DFT results

Q: What does transition-state theory on optB88-vdW//r2SCAN+rVV10 give for the reaction O-[C3H9Si]* + Cu(dmap)2 → O-Cu(dmap)* + [C3H9Si]dmap (Cu(dmap)2 = bis(1-dimethylamino-2-propoxo)copper) at a full inhibitor layer of (dimethylamino)trimethylsilane (bound by SiMe3(NMe2) + H* → SiC3H9* + C2H7N; 2.8 per nm²), less one molecule per cell, on amorphous SiO2 surface bearing 4.1 OH groups per nm² (1.45 nm² supercell, gas pressure 10 Pa) (remark: not checked against measurements; an unconfirmed saddle; one patch of a glass that a learned potential made; the slab has a lower form; with estimated vibrations)?
A: The lg(r_net / s⁻¹) per site, competing pathways excluded, T = 150 °C is -14.7, the lg(r_net / s⁻¹) per site, competing pathways excluded, T = 250 °C is -11.8 and the lg(r_net / s⁻¹) per site, competing pathways excluded, T = 350 °C is -10.4.

Q: What does transition-state theory on rev-vdW-DF2//r2SCAN+rVV10 give for the reaction O-H* + LaCp3 → O-La(C5H5)2* + CpH (LaCp3 = tris(cyclopentadienyl)lanthanum) at a full inhibitor layer of (dimethylamino)trimethylsilane (bound by SiMe3(NMe2) + H* → SiC3H9* + C2H7N; 2.5 per nm²), less one molecule per cell, on amorphous HfO2 surface bearing 6.7 OH groups per nm² (1.19 nm² supercell, gas pressure 10 Pa) (remark: not checked against measurements; one patch of a glass that a learned potential made; with estimated vibrations)?
A: The lg(r_net / s⁻¹) per site, competing pathways excluded, T = 150 °C is -2.5, the lg(r_net / s⁻¹) per site, competing pathways excluded, T = 250 °C is -2.5 and the lg(r_net / s⁻¹) per site, competing pathways excluded, T = 350 °C is -2.5.

Q: What does transition-state theory on optB88-vdW//r2SCAN+rVV10 give for the reaction [C5H7O2]* + RuCpEt(CO)2 → [C5H7O2]Ru(C5H5)Et(CO)* + CO (RuCpEt(CO)2 = dicarbonyl(cyclopentadienyl)(ethyl)ruthenium) at a full inhibitor layer of acetylacetone (enol) (bound by Hacac → C5H7O2* + ½ H2; 3.4 per nm²), less one molecule per cell, on bare TiN(100) (1.78 nm² cell, gas at 10 Pa) (remark: not checked against measurements; from a constrained structure, not a true saddle; its electronic state is in doubt; other bonds change too; the final products' energy is unknown; with estimated vibrations)?
A: The lg(r_net / s⁻¹) per site, competing pathways excluded, T = 150 °C is -32.5, the lg(r_net / s⁻¹) per site, competing pathways excluded, T = 250 °C is -26.7 and the lg(r_net / s⁻¹) per site, competing pathways excluded, T = 350 °C is -22.7.

Q: What does transition-state theory on optB88-vdW//r2SCAN+rVV10 give for the reaction Ru(tmm)(CO)3 → Ru(tmm)(CO)2* + CO* (Ru(tmm)(CO)3 = tricarbonyl(trimethylenemethane)ruthenium) at a full inhibitor layer of aniline (bound by aniline → C6H6N* + ½ H2; 3.7 per nm²) on Cu(110) (clean surface) (1.08 nm² supercell, gas pressure 10 Pa) (remark: not checked against measurements; from a constrained structure, not a true saddle; the product can fall back, so it assumes a further step that takes 1 s; with estimated vibrations)?
A: The lg(r_net / s⁻¹) per site, competing pathways excluded, T = 150 °C is -11.3, the lg(r_net / s⁻¹) per site, competing pathways excluded, T = 250 °C is -11.8 and the lg(r_net / s⁻¹) per site, competing pathways excluded, T = 350 °C is -12.1.

Q: What does transition-state theory on rev-vdW-DF2//r2SCAN+rVV10 give for the reaction HfCp2Me2 → C12H15Hf* + H* (by C-H scission; HfCp2Me2 = bis(cyclopentadienyl)dimethylhafnium) at a full inhibitor layer of acetic acid (bound by AcOH → C2H3O2* + ½ H2; 7.6 per nm²) on Ru(0001) (clean surface) (1.57 nm² supercell, gas pressure 10 Pa) (remark: not checked against measurements; a surface atom is drawn up, over an unknown barrier; from a constrained structure, not a true saddle; the final products' energy is unknown; the inhibitors move aside, over an unknown barrier; with estimated vibrations)?
A: The lg(r_net / s⁻¹) per site, competing pathways excluded, T = 150 °C is -68.5, the lg(r_net / s⁻¹) per site, competing pathways excluded, T = 250 °C is -56.1 and the lg(r_net / s⁻¹) per site, competing pathways excluded, T = 350 °C is -47.6.

Q: What does transition-state theory on r2SCAN+rVV10 give for the reaction C3H4F3S* → C3H4F3* + S* at a full inhibitor layer of CF3C2H4SH (bound by CF3C2H4SH → C3H4SF3* + ½ H2; 6.1 per nm²) on W(110) (clean surface) (1.48 nm² surface unit cell) (remark: this method missed its lab check on layers' densities and losses; the loss may only thin the layer; the product can fall back, so it assumes a further step that takes 1 s; the products may lie far above their lowest places; the top and products are at different molecules of the layer; with estimated vibrations)?
A: The lg(r_net / s⁻¹) per site, competing pathways excluded, T = 150 °C is 5.8, the lg(r_net / s⁻¹) per site, competing pathways excluded, T = 250 °C is 4.6, the lg(r_net / s⁻¹) per site, competing pathways excluded, T = 350 °C is 3.8 and the lg(r_net / s⁻¹) per site, competing pathways excluded, T = 450 °C is 3.2.